Simulation summary

| compound | symmetry | system | method | remark | result |
|---|---|---|---|---|---|
| KLi₄TaO₅ | P-1 | - | vdW-DF2 | doubtful | hole mass (harmonic mean over directions) 2.401 m_e |
| MnFeO2 | I41/amd | (001) surface, 4.5 Å film | PET-OMat-S (machine-learned potential) | - | surface energy 0.68 J/m2 |
| TaNbN₂ | P-6m2 | (11-20) surface, t_film = 8.9 Å | PET-OMat-S (machine-learned potential) | - | surface energy 2.67 J/m2 |
| titanium aluminide (TiAl) | C2/m | (010) surface, t_film = 7.3 Å | DFT (PBEsol) | - | mean distance to the nearest neighbour 2.670 Å; distance between the film's outermost nuclei 5.788 Å; shortest distance between two atoms 2.620 Å |